Calculated properties

At the HISS level, a Si vacancy near the interface of HfO2 on Si(001) (3.0 Å into the Si from interface 2, the lower (001) face of Si against HfO2, at a site bonded to 4 Si, Fermi level at the VBM of Si, against Si) (remark: one site in one model; not checked against measurements) shows an E_f (q = -1) of 5.06 eV and an E_f (q = -2) of 6.74 eV.
According to HSE06-D3(BJ)//r²SCAN+rVV10, the reaction SiH2(g) + H* → SiH3* (insertion in a surface bond) at a surface N atom on hydrogen-covered GaN(0001̄) (75% H coverage of the top-layer atoms, lateral cell area 1.05 nm²) (remark: not checked against measurements; a structure isn't fully relaxed) has an adsorption energy of the reactant before it reacts (negative values mean binding) of -2.97 eV and an energy of the product relative to the separated reactants of -3.25 eV.
According to LAK on r²SCAN geometries, an In atom (bonded to 6 O; 2.65 Å from the defect) at interstitial H (charge +1; as a hydroxyl; nearest metals In at 2.5 Å, In at 2.6 Å, In at 2.6 Å, In at 3.0 Å and In at 3.4 Å) in amorphous In2O3 (remark: such values missed their lab check, which had only other elements; a learned potential made the glass) has a C_Q(¹¹⁵In) of -119 MHz.
According to HSE06 on r²SCAN geometries, a metal with a share of the trapped electrons at an O vacancy holding one H (charge -1; with two electrons trapped on metals) in In-Zn-O in the amorphous phase (In:Zn at. ratio 2:1) (remark: such values missed their lab check; a learned potential made the glass; most sites may ionize in a larger cell; some sites aren't minima in HSE06; some sites include a lasting rearrangement of the glass; most sites are probably less stable than at charge +1) has an absolute ⁶⁷Zn C_Q (mean of 5 sites where that metal is Zn) of 20.9 MHz, a smallest absolute ⁶⁷Zn quadrupole coupling constant C_Q among 5 sites occupied by Zn of 10.3 MHz, a highest absolute value of C_Q(⁶⁷Zn) across 5 Zn-occupied sites of 30.4 MHz and a ⁶⁷Zn NQCC (C_Q) magnitude scatter (1σ, N = 5 Zn sites) of 8.7 MHz.
According to ωB97X-D3(BJ), the gas-phase reaction MoOCl4 + Si(OH)(OSiH3)3 → MoO(OH)Cl3 + SiCl(OSiH3)3 (second reactant: a molecular model of a lone silanol; surface modeled: silica) has a 298 K reaction entropy at 1 bar of 8.8 J/(mol K).
At the r²SCAN+rVV10 level, the reaction Zn-O + CH3OH → Zn-OCH3 + H-O of one molecule with one Zn-O bond in amorphous Zn2SiO4 (at one 2.01 Å bond picked as typical, with the attacked Zn bonded to 4 O, and the leaving O to 1 Si and 3 Zn at angles of 95°, 123° and 135° to the bond, with the molecule beside it, before it reacts) (remark: a learned potential made the glass; other bonds change too) shows a distance of the departing oxygen atom from the attacked zinc atom of 3.02 Å, a r(Zn_attacked–O_molecule) of 3.14 Å, a distance between the O of the molecule and the transferred H of 0.97 Å and an interatomic distance between the departing O and the migrating H of 5.39 Å.
According to HISS, Ba_Hf–Hᵢ in monoclinic HfO₂ (space group P2₁/c, no. 14) (spin state with total moment 0 μB for defect charge +1 and 1 μB for defect charge 0) (remark: a lower electronic state was found; one charge is never the lowest (negative U); the carrier changes its orbital on the way; such barriers missed their lab check, and real ones can be far lower) has an activation barrier for capture of an electron at charge +1, Marcus model of 0.05 eV.
According to rev-vdW-DF2, the band of the rock of CH3 bonded to Si (the 3rd highest in wavenumber of 3 such; one mode per cell) at the reacting site after the step Ge-H* + SiMe3(NMe2) → Ge-SiMe3* + HNMe2 on Ge(111):H with one H on every atop site (slab model with a cell area of 1.2 nm²) (remark: not checked against measurements; the product may have lower forms) has an absolute IR intensity A per cell (E-field perpendicular to the surface) of 0.0 km/mol.